Simulation summary

When AsGeMo (space group P3$_2$12) is calculated with BEEF-vdW, the volume per atom is 16.1 A^3/atom. When thiophosphoryl fluoride (space group Pmn2$_1$) is calculated with LDA, the volume per atom is 16.2 A^3/atom.